{"compound": "trigonal GaAlSbBi", "space_group": "P3m1", "system": "(0001) in-plane biaxial strain of +1.5%", "method": "DFT-PBE", "unit-cell edge length a [Å]": 4.527, "unit-cell parameter c [Å]": 7.311, "D_calc [g/cm3]": 5.469, "average nearest-neighbor distance ⟨d_NN⟩ [Å]": 2.741, "shortest Bi–neighbor distance in the first coordination shell [Å]": 2.778, "longest Bi–X distance (X = first-shell neighbor) [Å]": 2.793}
{"compound": "orthorhombic SnFeGe", "space_group": "Ima2", "system": "ferromagnetic (110) planes stacked antiferromagnetically", "method": "DFT (r2SCAN)", "calculated energy gap [eV]": 0.00}
{"compound": "tetragonal Sr₂HfSnO₆", "space_group": "I4/m", "system": "under uniaxial strain of -1% in the [110] direction", "method": "PBE0@PBE", "calculated energy gap [eV]": 6.38}
{"compound": "HfSnTe2Se2", "space_group": "C2", "system": "+1.5% uniaxial strain along [100]", "method": "GW (G0W0 from PBE)", "calculated energy gap [eV]": 1.34}
{"compound": "tetragonal SrPbGe₂O₆", "space_group": "P4/mmm", "method": "DFT-PBEsol", "heat of formation [eV per atom]": -1.86}
{"compound": "tetragonal TiWCr₂C₂", "space_group": "P4mm", "system": "under uniaxial strain of -1.5% in the [110] direction", "method": "DFT-PBEsol", "unit-cell edge length a [Å]": 3.001, "unit-cell parameter c [Å]": 7.036, "D_calc [g/cm3]": 9.429, "average nearest-neighbor distance ⟨d_NN⟩ [Å]": 1.987, "shortest W–neighbor distance in the first coordination shell [Å]": 2.104, "longest W–X distance (X = first-shell neighbor) [Å]": 2.140}
{"compound": "monoclinic Pd₂GeBi", "space_group": "Cm", "system": "under 5 GPa pressure", "method": "DFT-PBE", "longest Ge–X distance (X = first-shell neighbor) [Å]": 2.935, "ΔV/V [%]": -4.434}
{"compound": "trigonal SrCeO₃ (strontium cerium oxide)", "space_group": "P3m1", "system": "-4.5% (0001) biaxial strain, out-of-plane dimension fixed", "method": "DFT (r2SCAN)", "strain energy E_s [meV per atom]": 70.67, "average in-plane stress (tensile positive) [GPa]": -18.27}
{"compound": "tetragonal Pb₂SnNbO₆", "space_group": "P4/mmm", "method": "DFT (LDA)", "calculated energy gap [eV]": 0.00}
{"compound": "α-disodium molybdate", "system": "under uniaxial strain of -0.5% in the [001] direction", "method": "rev-vdW-DF2", "calculated direct gap E_g,dir [eV]": 4.480, "measured": "unstrained Na2MoO4 (Fd-3m): optical gap 4.57 eV (absorption edge from [F(R)hv]^2 plot, UV-Vis diffuse reflectance)"}
{"compound": "rhombohedral LaYAl₂O₆", "space_group": "R32", "system": "(0001) in-plane biaxial strain of -0.8%", "method": "DFT-PBE", "calculated direct gap E_g,dir [eV]": 4.625}
{"compound": "tetragonal GeInSbS₄", "space_group": "I4̄m2", "method": "DFT (LDA)", "electronic density of states near the Fermi level (within about 0.2 eV) [states/eV per atom]": 0.111}
{"compound": "tetragonal Mn₆GeSi", "space_group": "P4/mmm", "system": "at the lattice parameters of Ru₆GeSi", "method": "RPBE", "electronic density of states near the Fermi level (within about 0.2 eV) [states/eV per atom]": 0.875, "spin polarization near the Fermi level [%]": -40.50, "maximum site-projected spin moment [Bohr magnetons]": 3.109}
{"compound": "purple plague (AuAl2)", "space_group": "Fm-3m", "method": "WC", "electronic density of states near the Fermi level (within about 0.2 eV) [states/eV per atom]": 0.303, "mean Fermi velocity ⟨v_F⟩ [10⁵ m/s]": 10.94}
{"compound": "Ba2SrIrO6", "space_group": "Fm-3m", "method": "LAK", "remark": "not the ground state; doubtful: it includes the strain energy of another functional's geometry", "heat of formation [eV per atom]": -2.37}
{"compound": "BiNbO4", "space_group": "Cmmm", "method": "DFT-PBEsol", "heat of formation [eV per atom]": -2.07}